Simulation summary

According to LAK on r2SCAN geometries, an O atom (bonded to 1 In, 1 Ga and 1 Zn; 3.30 Å from the defect) at an O vacancy holding one H (charge -1; as H on metal; the missing O was bonded to 3 In; nearest metals In at 2.0 Å, In at 2.2 Å, In at 2.3 Å, Ga at 3.2 Å and Zn at 3.6 Å) in amorphous InGaZnO4 with a low mass density of 4.75 g cm⁻³ (remark: such values missed their lab check; a learned potential made the glass; it may ionize in a larger cell; metals trap two of the electrons, and in HSE06 such forms are almost never as stable as charge +1) has a C_Q (e²qQ/h) of ¹⁷O of 3.66 MHz.